Simulation summary

When ScAgSe2 (space group R3m) (-1.5% uniaxial strain along [0001]) is calculated with DFT-PBEsol, the cell volume per atom is 23 Å^3/atom.

We ran DFT-r2SCAN on Al6P5As (space group C222) (at 3 GPa) and found that its cell volume per atom is 20 Å^3/atom.